Crystal	Symmetry	Functional	Cell volume per atom [Å3/atom]
ZrRuFeGe	F-43m	r2SCAN meta-GGA	14.4